{"formula": "hydrogen-passivated Si(100)-2×1 surface with a single H on every dimer atom", "case": "C atom (in C3H6O2; bonded to 2 O and C, and to Si of the surface) of reacted EtCOOH (inserted into a surface Si-Si bond), coverage 0.85 per nm²", "xc": "r2SCAN ΔSCF on r2SCAN+rVV10 geometries", "remark": "not checked against measurements; other products may be lower", "core-level C 1s binding-energy shift (relative to C bonded to 2 O and C in gaseous EtCOOH) [eV]": -3.14, "initial-state part of the C 1s shift (relative to C bonded to 2 O and C in gaseous EtCOOH) [eV]": -0.19, "final-state (screening) part of the C 1s shift (relative to C bonded to 2 O and C in gaseous EtCOOH) [eV]": -2.95}
{"formula": "(101)-oriented alpha-cristobalite SiO2 with 4.9 Q3 Si-OH surface sites per nm²", "case": "band of the torsion of OH bonded to Si (the higher in wavenumber of 2 such; one mode per cell) at the reacting site after the step O-H* + SiPh(OMe)3 → O-SiPh(OMe)2* + MeOH, 1.6 nm² cell", "xc": "r2SCAN+rVV10", "remark": "such values missed their lab check in r2SCAN+rVV10; the product may have lower forms", "ν̃_harm [cm-1]": 829}
{"formula": "the first transition state in the aqueous cleavage of the Si-H bond of Si(OSiH3)3-H (a cluster model of silicon's native oxide) by H3PO4", "case": "3 further explicit waters, etchant at 1 mol/L, associative path; at this point: Si-O forms and H transfer", "xc": "B3LYP-D4/C-PCM", "Si–H_LG distance (LG: leaving group) [Å]": 1.470, "unsigned wavenumber of the imaginary mode [cm-1]": 539, "r(Si–O, forming) [Å]": 1.962, "angle between the forming bond and the leaving-group bond [deg]": 83}
{"formula": "amorphous In-Zn mixed oxide with a molar In-to-Zn ratio of 2:1", "case": "In atom (bonded to 5 O; 3.92 Å from the defect) at interstitial H (charge -1; as H on metal; nearest metals In at 1.9 Å, In at 2.1 Å, In at 3.6 Å, In at 3.7 Å and In at 3.8 Å)", "xc": "DFT-r2SCAN", "remark": "not checked against measurements; a learned potential made the glass; usually not the lowest form at this charge; without the cell's charged background, about 0.2 eV higher per unit of positive charge; with the core hole its sign may differ", "In 1s binding energy shift in the initial-state approximation, relative to the In mean in the pristine film [eV]": -0.03, "In 1s binding energy shift without final-state effects, relative to the same atom in the absence of the defect [eV]": 0.01}
{"formula": "second transition state in the aqueous cleavage of the Si-Si bond of Si(AsH2)(SiH3)(OH)-SiH3 (a cluster model of silicon with arsenic) by water", "case": "3 further explicit waters, in pure water, direct path with no adduct; at this point: 3 H transfers", "xc": "ωB97M-V/SMD//B3LYP-D4", "intrinsic atomic orbital partial charge on the central silicon atom [e]": 1.13, "q_IAO(leaving Si) [e]": -0.20}
{"formula": "amorphous InGaZnO4 of low density (5.24 g/cm³)", "case": "O atom (of a hydroxyl; neighbours Ga at 1.88 Å (which has 4 O), In at 2.17 Å (5 O); H at 0.977 Å; 0.98 Å from the defect) at interstitial H (charge +1; as a hydroxyl; nearest metals Ga at 2.3 Å, Zn at 2.5 Å, In at 2.6 Å, Ga at 2.8 Å and Zn at 3.4 Å), 1 eV broadening, energy scale calibrated to ZnO's measured peak", "xc": "r2SCAN with half a core hole", "remark": "such values missed their lab check; a learned potential made the glass; includes a lasting rearrangement of the glass", "photon energy at which the O K-edge absorption cross section first reaches 0.25 Mb [eV]": 533.73, "O K-edge XAS centroid (528–548 eV) [eV]": 540.15, "X-ray energy at which the O K-edge absorption has its only peak [eV]": 539.4}
{"formula": "the gas-phase dissociation H2NO → NH2 + O", "xc": "PBE0-D3(BJ)//ωB97X-D3(BJ)", "remark": "not checked against measurements", "energy required to break the bond at T = 0 K [eV]": 3.96}
{"formula": "B3 (zinc blende) AlN containing 18.8 at.% substitutional Zn (cation-site basis) and 6.25% compensating V_N (N-site basis)", "case": "stress-free, one quasi-random Al39Zn9N45 cell", "xc": "DFT-r2SCAN", "remark": "not checked against measurements", "total energy difference with respect to the wurtzite phase [meV per formula unit]": 81.7}
{"formula": "Sr-Zr co-doped wurtzite AlN with 8.33% Sr and 8.33% Zr on the cation sites", "case": "stress-free, one quasi-random Al40Sr4Zr4N48 cell", "xc": "DFT (LDA)", "static dielectric tensor component ε11 = ε22 at constant strain (3 ∥ c)": 9.81, "static dielectric constant parallel to c at constant strain, ε∥^S": 12.27}
{"formula": "one Mg atom on free-standing monolayer 1H-TaS2 with one S vacancy in the upper face", "xc": "rev-vdW-DF2", "remark": "not checked against measurements", "out-of-plane diffusion barrier across the sheet from the top side, from the landing site [eV]": 2.75, "penetration barrier from below, relative to the landing site [eV]": 2.45}
{"formula": "bare W(110)", "case": "surface W atom (bonded to 10 W, and to Si of the adsorbate; level with the adsorbate-free surface's top heavy atom) beside intact adsorbed SiF4, coverage 0.88 per nm²", "xc": "PBEsol ΔSCF on r2SCAN+rVV10 geometries", "remark": "its lab check passed, but had no case like this; partly dissociated, with a bond stretched by over 18%; at best metastable, as a reacted form is lower", "W 4f7/2 binding energy (referenced to the Fermi level, calibrated to one measured line) [eV]": 30.92, "tungsten 4f7/2 core-electron binding energy shift (ΔCEBE) from the same level in the substrate [eV]": -0.47}
{"formula": "bare Ir(111)", "case": "reaction N2H4 → NHNH2* + H* (dissociative adsorption), 1.02 nm² cell", "xc": "RPBE//r2SCAN+rVV10", "remark": "r2SCAN+rVV10 missed its lab check on barriers", "activation barrier from the adsorbed state [eV]": 0.75, "apparent activation energy (TS relative to the separated reactants) [eV]": 0.13, "reverse activation energy [eV]": 0.60}
{"formula": "the reaction Si2H6* → SiH3SiH2* + H* on Mo(110) precovered with 7.1 F per nm²", "case": "1.12 nm² cell", "xc": "r2SCAN+rVV10//rev-vdW-DF2", "remark": "the same calculation in rev-vdW-DF2 missed its lab check on clean surfaces' barriers; the layer rearranges into a higher form than its reference, and a lower one may exist; an adsorbate has partly split; an adsorbed state may be short-lived; it may split as it lands; the barrier may be far too high, as the path may not begin at the reactant's lowest pose", "energy barrier for the surface reaction from the adsorbed initial state [eV]": 0.29}
{"formula": "amorphous Al2O3 surface bearing 7.2 OH groups per nm²", "case": "Mo(CO)6 adsorbed on a full inhibitor layer of 1,2,4-triazole (bound by triazole + OH* → C2H2N3* + H2O; 2.7 per nm²), 1.11 nm² cell", "xc": "transition-state theory on rev-vdW-DF2//r2SCAN+rVV10", "remark": "not checked against measurements; one patch of a glass that a learned potential made; the slab has a lower form; with estimated vibrations", "Arrhenius activation energy of molecular desorption at 250 °C [eV]": 0.53, "log10 k_des (k_des in s⁻¹) for desorption of the intact molecule at 150 °C": 10.1, "log10 k_des (k_des in s⁻¹) for desorption of the intact molecule at 250 °C": 11.4, "log10 k_des (k_des in s⁻¹) for desorption of the intact molecule at 350 °C": 12.1}
{"formula": "gaseous Zr(NH2)(NMe2)", "case": "name: amido(dimethylamido)zirconium", "xc": "CCSD(T)//ωB97X-D3(BJ)", "remark": "not checked against measurements; a ground state's spin is unsure", "adiabatic ionization potential [eV]": 5.70, "VEA [eV]": 0.43, "EA_adiab [eV]": 0.56}
{"formula": "a single Ru adatom on one layer of pseudomorphic Pd on Ru(0001)", "xc": "transition-state theory on RPBE with r2SCAN+rVV10's prefactor", "remark": "not checked against measurements; the added element's arrangement is assumed", "adatom hop rate per path along the easy diffusion direction at 25 °C [s⁻¹]": 2.3e+10, "adatom hop rate per path along the easy diffusion direction at 100 °C [s⁻¹]": 5.5e+10}
{"formula": "reaction [NbO(OH)3(H2O)2] + NH2OH ⇌ [NbO(NH2OH)(OH)3(H2O)] + H2O in aqueous solution", "case": "ligand, in any protonation state: hydroxylamine", "xc": "ωB97M-V/SMD//B3LYP-D4 with 12 explicit outer waters", "remark": "not checked against measurements, and ωB97M-V/SMD's mean absolute error on binding constants is 1.8 log units", "log K at 25 °C": 4.3, "standard-state reaction Gibbs free energy (25 °C) [kJ mol⁻¹]": -24.6}
{"formula": "a free-standing (111) film of 5 cation layers cut from non-polar orthorhombic (Pbcn) HfO2", "case": "indexed on a 4.9 × 5.7 × 5.2 Å cell, with 2 × (O replaced by 2 F) on each face per 48 Å² cell", "xc": "r2SCAN+rVV10", "remark": "not checked against measurements", "mean d(M–O_3c) at the surface [Å]": 2.09, "average Bader charge on surface O atoms bonded to 3 cations [e]": -1.33}
{"formula": "fourth transition state in the aqueous cleavage of the Si-O bond of SiF3-OSiH3 (a cluster model of SiO2) by F⁻ with NH4⁺", "case": "3 further explicit waters, etchant at 1 mol/L, its parts already together, associative path; at this point: Si-O breaks", "xc": "B3LYP-D4/C-PCM", "Si–O_LG distance (LG: leaving group) [Å]": 2.778, "unsigned wavenumber of the imaginary mode [cm-1]": 65}
{"formula": "isolated slab with 6 metal-atom layers built from bulk ferroelectric Pca21 ZrO2 in the (001) orientation", "case": "polar axis c, with 3 H2O taken up on each face per 27 Å² cell, faces named by its polarization as cut", "xc": "r2SCAN+rVV10", "remark": "not checked against measurements; the film left that phase as it relaxed, and what it became depends on the search; some molecules are loosely bound and turn easily; sensitive to the arrangement of H", "E_vac(P+ face) − E_vac(P− face) [eV]": 0.84}
{"formula": "In2O3 (amorphous)", "case": "O atom (of a hydroxyl; neighbours In at 2.24 Å (which has 5 O), In at 2.31 Å (6 O), In at 2.44 Å (5 O); H at 0.972 Å; 0.97 Å from the defect) at interstitial H (charge -1; as a hydroxyl; nearest metals In at 2.6 Å, In at 2.7 Å, In at 2.7 Å, In at 3.2 Å and In at 3.2 Å)", "xc": "r2SCAN ΔSCF", "remark": "a learned potential made the glass; it may ionize in a larger cell; metals trap two of the electrons, and in HSE06 such forms are almost never as stable as charge +1; includes a lasting rearrangement of the glass; without the cell's charged background, about 0.2 eV higher per unit of positive charge", "O 1s binding energy relative to the average for oxygen in the defect-free film [eV]": 1.69}
{"formula": "formation of Mo(OH)F4I from MoOF4 and HI via gas-phase addition", "xc": "ωB97X-D3(BJ)", "H–I distance in the product (broken bond) [Å]": 3.00, "Mayer bond order of the broken H-I bond in the product": 0.00, "length of the newly formed Mo–I bond in the product [Å]": 2.67, "Mo-I Mayer BO (bond formed, product)": 1.22, "length of the newly formed H–O bond in the product [Å]": 0.97, "H-O Mayer BO (bond formed, product)": 0.93}
{"formula": "ScAl3", "sg": "Pm-3m, no. 221", "case": "self-supporting film (orientation (111), thickness 0.47 nm), 2 atomic layers", "xc": "PBEsol on rescaled r2SCAN geometries", "DOS at EF [states/(eV atom)]": 1.09}
{"formula": "cyclo[CH(SiI2)CHCHCHCH]* on Si-terminated TaSi2(10-12)", "xc": "RPBE//rev-vdW-DF2", "remark": "the same calculation in rev-vdW-DF2 missed its lab check; some starts fell apart, so it may be short-lived", "ΔEf [HI(g)/SiH4(g)/CH4(g)/H2(g) reference] [eV]": 5.21}